Computed values

At the ωB97M-V/SMD//B3LYP-D4 with no outer waters level, [Cu(C6H5N3)2(H2O)]+ in water (T-shaped, singlet, ligand bound by 2 ring N, protonated at ring N ×2; ligand, in any protonation state: benzotriazole) shows a Wiberg bond order between copper and the coordinated ring nitrogen of 0.25 and a WBI(Cu–OH₂) of 0.05.
At the ωB97M-V/SMD//B3LYP-D4 with no outer waters level, the aqueous species Cu(C10H8N2)(H2O)4²⁺ (octahedral, doublet, ligand bound by 2 ring N; ligand, in any protonation state: 2,2′-bipyridine) shows a Wiberg bond order between copper and the coordinated ring nitrogen of 0.25, a smallest Wiberg bond order among the Cu–OH2 bonds of 0.06 and a largest Wiberg index between copper and any aqua ligand of 0.15.
At the ωB97M-V/SMD//B3LYP-D4 with no outer waters level, the aqueous species Cu(C6H5N3)2(H2O)4²⁺ (octahedral, doublet, ligand bound by 2 ring N, protonated at ring N ×2; ligand, in any protonation state: benzotriazole) shows a Wiberg bond order between copper and the coordinated ring nitrogen of 0.24, a smallest Wiberg bond order among the Cu–OH2 bonds of 0.06 and a largest Wiberg index between copper and any aqua ligand of 0.16.